## AlLuO$_3$ perovskite
r²SCAN results
pressure shift rate of the highest-frequency vibrational mode: 4.9 cm-1/GPa
mode gamma of the highest-energy phonon: 1.49
minimum mode Grüneisen parameter γ$_{min}$ (ω ≥ 50 cm-1): 0.67
elastic bulk modulus: 221 GPa

## GeSiTi (Cmcm, No. 63)
r²SCAN results
pressure shift rate of the highest-frequency vibrational mode: 3.9 cm-1/GPa
mode gamma of the highest-energy phonon: 1.37
minimum mode Grüneisen parameter γ$_{min}$ (ω ≥ 50 cm-1): 1.08
elastic bulk modulus: 119 GPa